Computed values

At the transition-state theory on HSE06-D3(BJ)//r²SCAN+rVV10 level, the reaction O-Co(C5H5)* + H2S → O-Co(SH)* + CpH (co-reactant's ligand exchange; following O-H* + CoCp2 → O-Co(C5H5)* + CpH; the grafted Co is bonded to one O and one OH of the surface) on SiO2(101) surface (α-cristobalite) bearing 4.9 OH/nm² as single silanols (cell cross-section 1.63 nm² parallel to the surface) (remark: r2SCAN+rVV10 missed its lab check on barriers; a higher saddle may lie on the way; a spin crossing wasn't calculated; the reference surface isn't in its lowest form) shows a log10[k(100 °C)/s⁻¹], starting from the adsorbed state of -0.2, a log10[k(200 °C)/s⁻¹], starting from the adsorbed state of 2.5, a log10[k(300 °C)/s⁻¹], starting from the adsorbed state of 4.3 and a log10[k(400 °C)/s⁻¹], starting from the adsorbed state of 5.5.
According to transition-state theory on r²SCAN+rVV10, the etch step (*N)2(*NH)SiF + HF(g) + HF(g) → (*N)2SiF2···*NH2 + HF(g) (HF adding across the Si-N back bond (to *NH), with a second HF as the proton's relay) on (0001) surface of β-Si3N4 with 6.0 NH2 nm⁻² and 6.0 NH nm⁻² (simulation cell with a 1.50 nm² cross-section parallel to the surface) (remark: this method missed its lab check on barriers; a higher saddle may lie on the way; the products lie above the transition state) has a log10 of the kinetic constant in s⁻¹ for the adsorbed molecule passing over the barrier at 25 °C of -6.2, a log10 of the kinetic constant in s⁻¹ for the adsorbed molecule passing over the barrier at 250 °C of 1.6 and a log10 of the kinetic constant in s⁻¹ for the adsorbed molecule passing over the barrier at 600 °C of 5.8.